First-principles data

bare (111)-oriented rhodium surface, surface Rh atom (bonded to 9 Rh, and to Al of the adsorbate; level with the adsorbate-free surface's top heavy atom) beside intact adsorbed AlMe3, adsorbed at an areal density of 1.01/nm²
functional: r²SCAN on r²SCAN+rVV10 geometries
net Bader charge of the rhodium atom in the ground state: -0.41 e
Bader charge on Rh in the core-hole state, including the charge of the hole: -0.45 e